crystal	symmetry	case	theory	remark	result
wurtzite gallium mononitride	#186	point defect Ga_{N}, charge +3, spin 1/2, about Cs symmetry, nucleus: Ga with 2 N at 2.13 Å and 3 Ga at 2.38 to 2.39 Å, part of the defect and with the most spin	HSE06 hybrid DFT	this charge is never the stable one; the sign means little, as η is near 1	quadrupole coupling eQVzz/h of ⁶⁹Ga 33.0 MHz; field-gradient asymmetry η 0.93
Ge DB with Ge_2O backbonding near the HfO2/Ge(001) interface	-	0.4 Å into the Ge from interface 2, the lower (001) face of Ge against HfO2, total charge +1, reaction: Ge-H + H on an anion → bare Ge + H2	r2SCAN + transition-state theory with a kT/h prefactor	one path at one site in one model; not checked against measurements	log10 of the zero-point-corrected forward rate per second (at 125 °C) -24.4; log10 of the zero-point-corrected forward rate per second (at 400 °C) -9.0
a-Al2O3 with a surface OH coverage of 7.2 per nm²	-	reaction OH* + Hhfac → hfac* + H2O (Hhfac = hexafluoroacetylacetone (enol)), 1.11 nm² supercell	r2SCAN+rVV10	one patch of a glass that a learned potential made; the slab has a lower form	length of the new Al-O bond in the product 1.83 Å
the reaction Al(N(CH3)2)2* + TiF4* → Al(N(CH3)2)2F* + TiF3* on Al-terminated Al3Ti(110)	-	-	harmonic transition-state theory on r2SCAN+rVV10//rev-vdW-DF2	the same calculation in rev-vdW-DF2 missed its lab check on barriers; may include the slab's own magnetism	log10 of the backward rate constant in s⁻¹ (300 °C, per site at unit coverages) 10.1
reaction Al(C2H5)* + H* → Al* + C2H6* on Al-terminated θ-CuAl2(001)	-	-	optB88-vdW//rev-vdW-DF2	the same calculation in rev-vdW-DF2 missed its lab check; a lower minimum lies just before the saddle	activation barrier from the separately adsorbed reactants 1.36 eV
gas-phase dissociative ionization e⁻ + MoO2(OMe) → MoO2⁺ + OCH3 + 2 e⁻	-	-	PBE0-D3(BJ)//ωB97X-D3(BJ)	not checked against measurements	thermochemical threshold energy at 0 K 12.97 eV
amorphous gallium zinc oxide with an atomic Ga:Zn ratio of 1:2	-	O atom (bonded to 4 Zn; 3.73 Å from the defect) at interstitial H (charge +1; as a hydroxyl; nearest metals Ga at 2.4 Å, Zn at 2.5 Å, Zn at 2.5 Å, Zn at 2.6 Å and Zn at 2.8 Å)	HSE06 on r2SCAN geometries	such values missed their lab check; a learned potential made the glass; includes a lasting rearrangement of the glass; the sign means little, as η is near 1	quadrupole coupling C_Q of ¹⁷O -2.90 MHz
subsurface interstitial O under the Al/Ni-terminated NiAl(110) surface	-	the most weakly bound atom of an adsorbed layer of 5.7 O atoms/nm² (4 per cell), with the others left on the surface, most stable site 2.15 to 4.3 Å deep	rev-vdW-DF2	this method missed its lab check on pure metals; reference state: metastable, as a structure with another adatom moved lies lower	energy relative to O on the surface 2.10 eV
gas-phase reaction Mo(MeCp)(CO)2(NO) + Si(NH2)4 → Mo(NH2)(CO)2(NO) + Si(NH2)3(cyclo[C(CH3)CHCHCHCH])	-	second reactant: a molecular model of an amino group; surface modeled: silicon nitride	transition-state theory with Eckart tunneling on PBE0-D3(BJ)//ωB97X-D3(BJ)	not checked against measurements; in ωB97M-V at 300 °C it's limited by the products' separation, so only an upper bound; another of the model's groups binds in the highest saddle, which may lie too low	log10 of the rate constant in cm³ molecule⁻¹ s⁻¹ (100 °C, high-pressure limit) -44.2; log10 of the rate constant in cm³ molecule⁻¹ s⁻¹ (200 °C, high-pressure limit) -36.3; log10 of the rate constant in cm³ molecule⁻¹ s⁻¹ (300 °C, high-pressure limit) -31.5; log10 of the rate constant in cm³ molecule⁻¹ s⁻¹ (400 °C, high-pressure limit) -29.1
niobium(V) iodide (NbI5)	#2	-	rev-vdW-DF2	has imaginary modes	shortest I-Nb distance 2.660 Å
the gas-phase dissociative electron attachment e⁻ + IrCl(PF3) → IrCl + PF3⁻	-	-	PBE0-D3(BJ)//ωB97X-D3(BJ)	not checked against measurements	thermochemical threshold energy at 0 K 2.75 eV
boron ingress at the (110) face of tantalum	-	1.6 B atoms/nm², from the lowest-energy site within 2.15 Å below the surface to the lowest-energy site at a depth of 2.15–4.3 Å	r2SCAN+rVV10 + harmonic transition-state theory on rescaled rev-vdW-DF2 geometries and vibrations	not checked against measurements	log10 of the rate constant in s⁻¹ (200 °C) -4.1; log10 of the rate constant in s⁻¹ (300 °C) -1.1; log10 of the rate constant in s⁻¹ (400 °C) 1.1
reaction Mo((CH3)3CNH2)((CH3)3CN)N* → Mo((CH3)3CN)N* + (CH3)3CNH2* on Mo/N-terminated β-Mo2N(001)	-	-	harmonic transition-state theory on r2SCAN+rVV10//rev-vdW-DF2	the same calculation in rev-vdW-DF2 missed its lab check on barriers	log10 of the forward rate constant in s⁻¹ (200 °C) 2.5; log10 of the forward rate constant in s⁻¹ (300 °C) 4.5; log10 of the forward rate constant in s⁻¹ (400 °C) 5.9
gas-phase reaction Rh(EtCp)(cod) → RhH(cod) + cyclo[C(CHCH3)CHCHCHCH]	-	cod: 1,5-cyclooctadiene	rev-vdW-DF2//PBE0-D3(BJ)	not checked against measurements	reaction enthalpy at 298 K 294.8 kJ/mol
C at the Ir(111)/β-Si3N4(0001) coincidence interface	-	1 solute per 1.60 nm², 25:3 surface unit cell match, twist angle 30°, Si3N4 strain 3.2% and 3.2%	DFT (PBEsol)	the same calculation in r2SCAN missed its lab check; an idealized interface, with no sites tried inside the Si3N4	Rice-Wang change in the work of separation per solute atom (negative if embrittling) (solute on the Ir fracture surface) 0.35 eV
clean MgO(100)	-	C atom (bonded to 3 H and Si; one of 3 alike) of intact adsorbed SiMe3(NMe2), surface coverage 0.71 nm⁻²	r2SCAN ΔSCF on r2SCAN+rVV10 geometries	not checked against measurements	core-level C 1s binding-energy shift (relative to C bonded to 3 H and Si in gaseous SiMe3(NMe2)) -0.40 eV; initial-state part of the C 1s shift (relative to C bonded to 3 H and Si in gaseous SiMe3(NMe2)) 0.64 eV; final-state (screening) part of the C 1s shift (relative to C bonded to 3 H and Si in gaseous SiMe3(NMe2)) -1.04 eV
CoI2/CoSi(100) with mixed Co/Si termination	-	-	rev-vdW-DF2	-	zero-point energy change on adsorption 0.03 eV; net Bader charge on the adsorbate -0.67 e; work function change on adsorption (one adsorbate per 1.17 nm²) 0.14 eV; highest harmonic wavenumber of the adsorbate 265 cm-1
splitting of chemisorbed OSiO into adsorbed SiO and an oxygen adatom on Al-terminated Al3Ta(110)	-	-	r2SCAN+rVV10//rev-vdW-DF2	the same calculation in rev-vdW-DF2 missed its lab check; the surface itself rearranges; only an estimate, as no saddle converged; the top lies below the separated reactants or products	activation barrier from the adsorbed reactant 0.73 eV
the reaction cymene* + O* → cyclo[C(CH(CH2)(CH3))CHCHC(CH3)CHCH]* + OH* on Ru(10-15)	-	cymene: p-cymene	harmonic transition-state theory on rev-vdW-DF2	this method missed its lab check on barriers	log10 of the forward rate constant in s⁻¹ (200 °C, per site at unit coverages) -1.7; log10 of the forward rate constant in s⁻¹ (300 °C, per site at unit coverages) 0.8; log10 of the forward rate constant in s⁻¹ (400 °C, per site at unit coverages) 2.6; log10 of the backward rate constant in s⁻¹ (300 °C, per site at unit coverages) 0.4
rutile TiO2 with 2 Y for Ti and 2 Cl for O in 8 formula units	-	lowest arrangement found, stress-free, space group Imma	r2SCAN+rVV10	not checked against measurements	effective coordination number of Y 5.7; largest displacement of Y from its ideal site 0.00 Å; largest displacement of O from its ideal site 0.31 Å; largest displacement of Cl from its ideal site 0.17 Å
bond scission in adsorbed SiHF3 yielding SiF3* + H* on the Ni/Si termination of NiSi(010) (Miller indices for b < a < c)	-	-	rev-vdW-DF2	-	Si-H distance in the transition state (breaking bond) 1.94 Å; magnitude of the transition state's imaginary frequency (rigid slab) 150 cm-1; net Bader charge on the adsorbate in the transition state -0.14 e; zero-point correction to the forward barrier -0.04 eV
a free-standing (100) film of 8 cation layers cut from antipolar orthorhombic (Pbca) HfO2	-	indexed on a 10.0 × 5.2 × 5.0 Å cell, bare	r2SCAN+rVV10	not checked against measurements	effective coordination number in cation layer 1 (counted from the surface, mean of both faces) 5.4; effective coordination number in cation layer 2 (counted from the surface, mean of both faces) 6.8; effective coordination number in cation layer 3 (counted from the surface, mean of both faces) 6.9; effective coordination number in cation layer 4 (counted from the surface, mean of both faces) 6.9
Zr(cyclo[CCHCHCHCH])Cp adsorbed on Si-terminated ZrSi2(021) (axes c < a < b)	-	-	RPBE//rev-vdW-DF2	the same calculation in rev-vdW-DF2 missed its lab check	formation energy (against Zr(s), CH4(g) and H2(g)) 10.12 eV
MoO2Cl2* + Zn* → MoO2Cl* + ZnCl* step on the (110) surface of Mo	-	-	rev-vdW-DF2	this method missed its lab check; only an estimate, as no saddle converged	activation barrier from the separately adsorbed reactants 0.75 eV